First-principles data

Ag5La4Ba (P4/mmm) | DFT-r2SCAN | compression modulus 47 GPa
Pt4RhSc5 (P4/mmm) | DFT-r2SCAN | compression modulus 151 GPa
AgPt2Ca8 (Cm) | DFT-r2SCAN | compression modulus 28 GPa
ordered SnTe0.25Se0.75 (Pm) | r²SCAN+rVV10 | compression modulus 29 GPa
V3C (Pmmn) | DFT-r2SCAN | compression modulus 219 GPa
Sr3TaO6 (P21/c) | DFT-r2SCAN | compression modulus 106 GPa
VPd4Au3 (I4/mmm) | DFT-r2SCAN | compression modulus 168 GPa
AlIrTh (P-62m) | DFT-r2SCAN | compression modulus 138 GPa
LiPuO6As (P-1) | DFT-r2SCAN | compression modulus 54 GPa
Sc6InAl5 (Immm) | DFT-r2SCAN | compression modulus 80 GPa
MgZr2Pt2 (P4/mbm) | DFT-r2SCAN | compression modulus 145 GPa
Bi8S3 (R-3m) | r²SCAN+rVV10 | compression modulus 37 GPa